Relaxed structures from a DFT study of Nb on Si's site at the 30° Shockley partial in Si (Fd-3m)

They can include metastable forms and reference structures, such as a clean host or a free molecule. Learned potentials proposed many of the starting structures, and made any amorphous part.

The defect in the dipole's cell (NbSi575, charge -1), relaxed in r2SCAN:
576
Lattice="20.5541 -18.8822 0.9265 19.5229 18.8822 -0.7957 0 0 15.3992" pbc="T T T"
Si 11.989 9.029 -0.317
Si 27.569 9.82 -0.261
Si 25.389 6.667 -0.163
Si 25.364 9.016 -0.181
Si 14.229 9.81 -0.206
Si 14.25 12.177 -0.192
Si 16.553 3.531 -0.08
Si 23.238 3.526 -0.056
Si 16.5 5.887 -0.149
Si 23.178 5.879 -0.117
Si 18.726 6.666 -0.119
Si 18.705 9.023 -0.14
Si 20.929 9.805 -0.134
Si 20.936 12.162 -0.11
Si 23.156 12.948 -0.134
Si 16.494 12.952 -0.123
Si 16.549 15.312 -0.059
Si 23.19 15.305 -0.071
Si 21.029 2.739 -0.035
Si 18.792 16.105 -0.027
Si 12.38 -0.412 0.143
Si 18.928 -0.396 0.091
Si 25.769 -0.367 0.105
Si 14.553 0.388 0.073
Si 21.137 0.386 0.081
Si 28.043 0.421 0.136
Si 19.055 -2.749 0.186
Si 12.423 -2.779 0.267
Si 25.789 -2.724 0.278
Si 28.08 -6.67 0.409
Si 10.287 -6.035 0.434
Si 10.283 -3.726 0.435
Si 30.306 -5.851 0.51
Si 30.306 -3.47 0.466
Si 8.048 -6.73 0.556
Si 5.874 -2.773 0.667
Si 32.569 -2.756 0.719
Si 5.948 -0.392 0.843
Si 3.782 0.408 0.933
Si 32.6 -0.426 1.03
Si 39.53 -0.409 1.066
Si 37.334 0.397 1.096
Si 4.059 2.763 1.157
Si 6.329 3.529 1.24
Si 6.374 5.893 1.317
Si 33.093 3.602 1.397
Si 30.861 2.914 1.472
Si 33.142 5.942 1.466
Si 8.623 6.646 1.519
Si 28.709 6.703 1.618
Si 28.692 9.044 1.637
Si 10.872 9.84 1.582
Si 9.184 -0.624 1.716
Si 10.95 2.693 1.681
Si 13.135 5.878 1.682
Si 26.513 5.884 1.75
Si 15.354 9.029 1.733
Si 13.174 3.515 1.764
Si 26.569 3.53 1.81
Si 19.845 5.879 1.815
Si 15.367 6.667 1.759
Si 22.063 6.661 1.806
Si 22.038 9.015 1.788
Si 17.587 9.809 1.781
Si 24.254 9.797 1.752
Si 24.252 12.147 1.773
Si 17.601 12.169 1.805
Si 19.832 12.952 1.823
Si 17.684 2.743 1.868
Si 24.367 2.739 1.868
Si 19.902 3.524 1.876
Si 19.88 15.31 1.89
Si 22.107 16.105 1.877
Si 15.603 -0.4 2.045
Si 22.302 -0.398 1.993
Si 11.245 0.367 2.039
Si 17.81 0.39 2.011
Si 24.516 0.385 1.967
Si 17.951 -16.114 2.082
Si 20.18 -15.319 2.07
Si 20.237 -12.96 2.145
Si 20.188 -3.532 2.118
Si 15.728 -2.754 2.131
Si 22.407 -2.751 2.128
Si 15.822 -12.151 2.191
Si 22.468 -12.175 2.164
Si 15.824 -9.803 2.223
Si 22.49 -9.812 2.196
Si 18.04 -9.021 2.188
Si 24.724 -9.028 2.245
Si 18.02 -6.669 2.179
Si 24.728 -6.661 2.229
Si 13.571 -5.906 2.241
Si 20.238 -5.886 2.171
Si 13.529 -3.553 2.192
Si 26.958 -3.481 2.231
Si 29.316 -0.229 2.159
Si 11.388 -9.067 2.346
Si 26.96 -5.858 2.308
Si 9.168 -2.884 2.326
Si 29.187 -2.609 2.334
Si 29.197 -9.854 2.404
Si 11.375 -6.729 2.369
Si 31.437 -6.66 2.468
Si 6.941 -5.956 2.497
Si 6.959 -3.618 2.542
Si 33.682 -5.89 2.641
Si 33.703 -3.515 2.683
Si 7.252 0.365 2.692
Si 35.976 -2.782 2.791
Nb 31.583 0.973 2.772
Si 2.711 -0.407 2.852
Si 0.519 0.399 2.899
Si 36.192 -0.42 2.989
Si 34.034 0.435 3.092
Si 7.475 2.705 3.148
Si 34.163 2.822 3.328
Si 32.028 6.702 3.415
Si 9.746 3.432 3.536
Si 29.808 3.621 3.498
Si 9.751 5.823 3.478
Si 29.805 5.953 3.537
Si 11.989 9.029 3.533
Si 11.987 6.648 3.58
Si 14.226 9.82 3.642
Si 27.582 9.81 3.582
Si 14.32 2.735 3.731
Si 27.658 2.737 3.747
Si 16.496 5.882 3.7
Si 23.187 5.878 3.729
Si 18.722 6.664 3.73
Si 25.398 6.668 3.679
Si 18.705 9.021 3.708
Si 25.37 9.019 3.666
Si 20.93 9.806 3.714
Si 14.24 12.192 3.656
Si 20.942 12.164 3.736
Si 23.165 12.95 3.712
Si 16.484 12.959 3.727
Si 21.034 2.739 3.81
Si 16.547 3.524 3.771
Si 23.243 3.523 3.786
Si 16.53 15.321 3.795
Si 23.212 15.308 3.772
Si 18.772 16.108 3.823
Si 18.968 -0.396 3.926
Si 25.578 -0.394 3.935
Si 21.175 0.386 3.91
Si 27.779 0.369 3.864
Si 21.268 -16.115 3.986
Si 16.865 -15.299 4.028
Si 23.511 -15.322 4.015
Si 19.062 -2.751 4.032
Si 12.23 -0.429 4.047
Si 14.444 0.385 3.952
Si 23.572 -12.962 4.091
Si 16.912 -12.947 4.101
Si 19.134 -12.167 4.079
Si 19.145 -9.811 4.111
Si 21.368 -9.031 4.117
Si 21.354 -6.674 4.105
Si 16.903 -5.893 4.105
Si 23.58 -5.895 4.136
Si 16.853 -3.54 4.054
Si 23.538 -3.539 4.074
Si 12.417 -2.775 4.122
Si 25.758 -2.745 4.112
Si 25.815 -12.187 4.159
Si 12.505 -9.846 4.239
Si 25.842 -9.819 4.183
Si 14.71 -9.035 4.16
Si 14.693 -6.684 4.154
Si 28.082 -9.038 4.301
Si 28.092 -6.658 4.258
Si 10.244 -5.915 4.29
Si 10.225 -3.554 4.297
Si 30.333 -3.447 4.295
Si 8.045 -6.726 4.404
Si 30.328 -5.835 4.363
Si 5.915 -2.792 4.508
Si 32.608 -2.73 4.632
Si 6.128 -0.43 4.63
Si 3.92 0.391 4.735
Si 39.451 -0.403 4.924
Si 32.889 -0.412 5.021
Si 37.243 0.402 4.977
Si 4.079 2.755 4.995
Si 30.772 0.507 5.135
Si 6.343 3.52 5.073
Si 6.383 5.888 5.158
Si 33.108 3.632 5.282
Si 33.125 5.966 5.336
Si 30.916 2.835 5.407
Si 8.629 6.646 5.363
Si 10.874 9.842 5.432
Si 10.924 2.679 5.545
Si 13.127 5.867 5.534
Si 28.706 6.7 5.487
Si 28.69 9.042 5.493
Si 13.16 3.5 5.618
Si 26.504 5.891 5.603
Si 15.361 6.661 5.607
Si 15.352 9.026 5.577
Si 22.038 9.013 5.634
Si 17.586 9.806 5.627
Si 24.254 9.794 5.599
Si 24.249 12.143 5.625
Si 17.604 12.167 5.646
Si 17.689 2.742 5.713
Si 24.347 2.74 5.726
Si 19.905 3.524 5.722
Si 26.543 3.538 5.654
Si 19.848 5.878 5.66
Si 22.065 6.66 5.651
Si 19.835 12.953 5.666
Si 19.885 15.311 5.728
Si 22.115 16.107 5.713
Si 17.836 0.39 5.831
Si 24.462 0.387 5.848
Si 17.931 -16.113 5.937
Si 20.166 -15.321 5.922
Si 15.638 -0.402 5.85
Si 22.263 -0.401 5.868
Si 28.814 -0.429 5.871
Si 20.228 -12.963 5.997
Si 15.819 -12.156 6.047
Si 22.458 -12.178 6.016
Si 22.481 -9.819 6.046
Si 18.036 -9.025 6.042
Si 18.015 -6.672 6.033
Si 20.233 -5.89 6.024
Si 13.535 -3.557 6.04
Si 20.181 -3.536 5.97
Si 15.734 -2.755 5.971
Si 22.399 -2.754 5.979
Si 11.095 0.348 5.988
Si 15.82 -9.807 6.077
Si 24.714 -9.042 6.097
Si 24.706 -6.681 6.077
Si 13.575 -5.91 6.083
Si 26.897 -3.537 6.078
Si 11.387 -9.072 6.168
Si 11.378 -6.735 6.168
Si 26.937 -5.898 6.156
Si 29.131 -2.745 6.17
Si 29.2 -9.853 6.252
Si 31.443 -6.658 6.322
Si 6.935 -5.96 6.349
Si 9.144 -2.874 6.302
Si 6.943 -3.622 6.419
Si 33.689 -5.897 6.509
Si 33.727 -3.527 6.572
Si 2.759 -0.404 6.638
Si 7.095 0.395 6.641
Si 35.986 -2.762 6.661
Si 0.559 0.398 6.694
Si 36.136 -0.396 6.909
Si 9.144 -0.621 6.956
Si 33.933 0.441 7.001
Si 7.448 2.725 7.016
Si 34.157 2.798 7.171
Si 9.745 5.829 7.331
Si 32.016 6.729 7.28
Si 9.732 3.441 7.391
Si 29.83 3.568 7.388
Si 29.815 5.921 7.394
Si 11.985 6.648 7.43
Si 11.992 9.027 7.382
Si 27.569 9.818 7.425
Si 16.502 5.884 7.546
Si 25.386 6.668 7.53
Si 25.362 9.017 7.516
Si 14.233 9.808 7.492
Si 14.256 12.176 7.506
Si 14.334 2.734 7.577
Si 27.647 2.763 7.585
Si 16.554 3.528 7.617
Si 23.229 3.526 7.641
Si 23.176 5.879 7.58
Si 18.727 6.665 7.577
Si 18.706 9.022 7.556
Si 20.93 9.805 7.562
Si 20.936 12.162 7.585
Si 23.156 12.948 7.561
Si 16.498 12.953 7.573
Si 16.556 15.314 7.64
Si 23.19 15.305 7.623
Si 21.021 2.738 7.664
Si 18.799 16.105 7.671
Si 21.277 -16.117 7.825
Si 12.384 -0.412 7.842
Si 18.924 -0.398 7.79
Si 25.579 -0.403 7.791
Si 14.558 0.387 7.773
Si 21.13 0.385 7.776
Si 27.765 0.413 7.77
Si 16.858 -15.312 7.892
Si 23.521 -15.326 7.852
Si 23.577 -12.966 7.934
Si 19.129 -12.172 7.932
Si 16.844 -3.536 7.907
Si 23.528 -3.54 7.926
Si 19.053 -2.751 7.884
Si 16.907 -12.956 7.958
Si 25.82 -12.196 8.004
Si 19.143 -9.816 7.962
Si 25.842 -9.827 8.032
Si 14.704 -9.032 8.013
Si 21.367 -9.033 7.969
Si 14.682 -6.682 8.007
Si 21.352 -6.676 7.956
Si 16.894 -5.891 7.957
Si 23.577 -5.898 7.987
Si 12.424 -2.78 7.965
Si 25.751 -2.754 7.971
Si 12.487 -9.811 8.098
Si 28.085 -6.665 8.11
Si 10.288 -6.036 8.132
Si 10.284 -3.727 8.133
Si 28.081 -9.045 8.152
Si 8.048 -6.731 8.248
Si 30.322 -5.844 8.214
Si 30.324 -3.455 8.166
Si 5.874 -2.771 8.36
Si 32.597 -2.712 8.5
Si 5.949 -0.39 8.531
Si 3.784 0.41 8.619
Si 39.549 -0.409 8.749
Si 37.359 0.396 8.79
Si 32.816 -0.366 8.947
Si 4.06 2.763 8.852
Si 6.329 3.528 8.937
Si 6.375 5.893 9.017
Si 33.11 3.613 9.135
Si 33.128 5.951 9.178
Si 8.625 6.645 9.218
Si 30.901 2.872 9.34
Si 28.691 6.73 9.314
Si 28.683 9.066 9.331
Si 10.875 9.836 9.281
Si 9.183 -0.623 9.412
Si 10.95 2.693 9.379
Si 13.137 5.876 9.38
Si 15.36 9.02 9.427
Si 24.253 9.798 9.45
Si 13.175 3.514 9.463
Si 26.545 3.545 9.514
Si 19.844 5.879 9.514
Si 26.5 5.899 9.452
Si 15.37 6.661 9.455
Si 22.062 6.662 9.505
Si 22.037 9.015 9.486
Si 17.59 9.805 9.477
Si 24.251 12.148 9.47
Si 17.607 12.165 9.499
Si 19.837 12.95 9.52
Si 17.683 2.742 9.568
Si 24.347 2.744 9.571
Si 19.9 3.524 9.577
Si 19.889 15.308 9.587
Si 22.114 16.105 9.573
Si 15.607 -0.399 9.748
Si 22.261 -0.401 9.71
Si 28.824 -0.38 9.726
Si 11.245 0.367 9.736
Si 17.816 0.39 9.716
Si 24.457 0.39 9.697
Si 17.962 -16.117 9.783
Si 20.187 -15.32 9.769
Si 20.237 -12.962 9.845
Si 20.179 -3.536 9.821
Si 15.73 -2.753 9.831
Si 22.396 -2.755 9.833
Si 15.818 -12.157 9.899
Si 22.467 -12.179 9.864
Si 15.82 -9.808 9.927
Si 22.485 -9.819 9.896
Si 18.036 -9.026 9.89
Si 24.717 -9.041 9.946
Si 18.015 -6.673 9.88
Si 24.707 -6.679 9.928
Si 13.571 -5.904 9.942
Si 20.232 -5.891 9.873
Si 13.53 -3.551 9.892
Si 26.9 -3.529 9.935
Si 26.939 -5.893 10.009
Si 9.167 -2.883 10.023
Si 29.126 -2.712 10.025
Si 30.896 0.613 9.97
Si 29.2 -9.855 10.105
Si 11.384 -9.057 10.051
Si 11.374 -6.721 10.071
Si 31.449 -6.664 10.169
Si 6.938 -5.951 10.188
Si 6.957 -3.614 10.236
Si 33.699 -5.906 10.347
Si 33.742 -3.538 10.406
Si 7.247 0.364 10.389
Si 36.012 -2.775 10.498
Si 2.728 -0.408 10.54
Si 0.544 0.398 10.585
Si 36.294 -0.419 10.708
Si 34.129 0.38 10.795
Si 7.473 2.704 10.847
Si 34.199 2.761 11.003
Si 32.028 6.719 11.126
Si 9.745 3.43 11.235
Si 29.793 3.721 11.228
Si 9.751 5.821 11.177
Si 29.787 6.032 11.24
Si 11.991 9.024 11.233
Si 11.987 6.644 11.278
Si 14.233 9.8 11.337
Si 27.571 9.832 11.274
Si 14.32 2.736 11.431
Si 27.658 2.77 11.439
Si 16.497 5.881 11.401
Si 23.181 5.881 11.432
Si 18.723 6.664 11.43
Si 25.39 6.674 11.385
Si 18.706 9.022 11.408
Si 25.365 9.026 11.367
Si 20.93 9.806 11.414
Si 14.256 12.164 11.351
Si 20.943 12.164 11.437
Si 16.495 12.947 11.425
Si 23.166 12.95 11.413
Si 21.03 2.741 11.514
Si 16.547 3.524 11.472
Si 23.236 3.527 11.493
Si 16.551 15.306 11.495
Si 23.213 15.308 11.473
Si 18.79 16.104 11.522
Si 18.968 -0.394 11.64
Si 21.175 0.389 11.638
Si 27.72 0.405 11.631
Si 21.278 -16.116 11.684
Si 16.882 -15.316 11.734
Si 23.518 -15.321 11.713
Si 19.062 -2.748 11.737
Si 12.228 -0.427 11.747
Si 25.543 -0.394 11.657
Si 14.443 0.386 11.652
Si 16.916 -12.959 11.804
Si 23.575 -12.962 11.791
Si 19.135 -12.172 11.779
Si 19.145 -9.815 11.811
Si 21.369 -9.032 11.818
Si 21.352 -6.675 11.806
Si 16.905 -5.89 11.807
Si 23.577 -5.896 11.838
Si 16.853 -3.537 11.757
Si 23.53 -3.539 11.779
Si 12.416 -2.772 11.822
Si 25.751 -2.745 11.827
Si 25.817 -12.188 11.859
Si 12.508 -9.831 11.944
Si 25.843 -9.82 11.884
Si 14.713 -9.026 11.862
Si 14.694 -6.677 11.855
Si 28.083 -9.04 12.002
Si 28.092 -6.66 11.959
Si 10.242 -5.908 11.99
Si 10.223 -3.548 11.997
Si 30.344 -3.452 12.005
Si 8.039 -6.71 12.099
Si 30.331 -5.841 12.056
Si 5.916 -2.794 12.208
Si 32.635 -2.735 12.328
Si 6.127 -0.431 12.332
Si 3.917 0.39 12.438
Si 30.957 0.604 12.437
Si 39.517 -0.41 12.624
Si 33.02 -0.406 12.706
Si 37.337 0.394 12.674
Si 4.079 2.754 12.696
Si 6.343 3.518 12.773
Si 6.383 5.886 12.858
Si 30.941 2.872 13.047
Si 33.144 3.605 12.958
Si 33.143 5.945 13.023
Si 8.629 6.643 13.063
Si 10.872 9.839 13.129
Si 10.922 2.679 13.245
Si 13.127 5.867 13.235
Si 28.683 6.762 13.183
Si 28.678 9.088 13.189
Si 13.159 3.5 13.318
Si 26.503 5.897 13.306
Si 15.361 6.659 13.309
Si 15.353 9.022 13.28
Si 22.037 9.015 13.337
Si 17.587 9.804 13.329
Si 24.252 9.797 13.303
Si 24.248 12.145 13.328
Si 17.688 2.745 13.416
Si 24.353 2.742 13.426
Si 19.905 3.527 13.426
Si 26.548 3.541 13.367
Si 19.846 5.881 13.363
Si 22.063 6.662 13.355
Si 17.606 12.164 13.351
Si 19.837 12.951 13.369
Si 19.89 15.309 13.433
Si 22.118 16.107 13.417
Si 29.028 -0.335 13.488
Si 17.831 0.393 13.538
Si 17.96 -16.12 13.64
Si 20.183 -15.319 13.622
Si 15.635 -0.399 13.553
Si 22.296 -0.395 13.592
Si 24.51 0.392 13.602
Si 20.237 -12.961 13.696
Si 15.827 -12.153 13.744
Si 22.465 -12.172 13.716
Si 22.488 -9.812 13.746
Si 18.04 -9.022 13.742
Si 18.019 -6.669 13.734
Si 20.237 -5.886 13.727
Si 13.535 -3.553 13.74
Si 20.187 -3.531 13.674
Si 15.733 -2.753 13.673
Si 22.406 -2.749 13.689
Si 11.091 0.348 13.688
Si 15.825 -9.804 13.776
Si 24.721 -9.031 13.797
Si 24.719 -6.667 13.777
Si 13.576 -5.904 13.783
Si 26.928 -3.505 13.781
Si 11.387 -9.06 13.87
Si 11.379 -6.725 13.869
Si 26.952 -5.875 13.854
Si 29.164 -2.686 13.859
Si 29.199 -9.856 13.953
Si 31.441 -6.662 14.021
Si 9.142 -2.872 14.004
Si 6.934 -5.958 14.054
Si 6.941 -3.622 14.122
Si 33.698 -5.925 14.19
Si 33.739 -3.569 14.248
Si 35.997 -2.778 14.348
Si 7.09 0.393 14.345
Si 2.766 -0.405 14.352
Si 0.569 0.396 14.413
Si 36.21 -0.417 14.569
Si 9.141 -0.62 14.66
Si 34.022 0.373 14.716
Si 7.446 2.723 14.718
Si 34.17 2.747 14.86
Si 29.807 3.643 14.982
Si 9.744 5.829 15.031
Si 32.035 6.726 14.966
Si 9.731 3.44 15.092
Si 29.816 5.973 15.052
Si 11.983 6.649 15.13
Si 14.332 2.735 15.277
Si 27.677 2.745 15.277
Si 21.281 -16.117 15.531
Si 16.856 -15.323 15.58
Si 23.523 -15.326 15.556
Si 23.577 -12.966 15.635
Si 19.131 -12.172 15.629
Si 16.846 -3.534 15.607
Si 23.559 -3.519 15.626
Si 16.91 -12.963 15.653
Si 25.819 -12.197 15.704
Si 19.149 -9.813 15.661
Si 25.841 -9.828 15.731
Si 14.709 -9.026 15.709
Si 21.373 -9.026 15.668
Si 14.685 -6.678 15.705
Si 21.366 -6.666 15.656
Si 16.896 -5.887 15.657
Si 23.595 -5.88 15.688
Si 12.497 -9.813 15.79
Si 28.076 -9.048 15.85
